[r2SCAN meta-GGA] BaAuGa (space group #198): mean Ba Bader volume = 29.4 Å3, mean Au Bader volume = 32.7 Å3, mean Ga Bader volume = 22.5 Å3
[HSE06 hybrid DFT] Li2CuNpSe4 (space group #10): calculated E_gap = 0.00 eV
[r2SCAN meta-GGA] SrMg2Au2Zn2 (space group #166): B_0 = 59 GPa
[r2SCAN meta-GGA] Mg8IrGa2 (space group #12), 193Ir Mössbauer spectrum: Ir isomer shift relative to Ir metal = 0.56 mm/s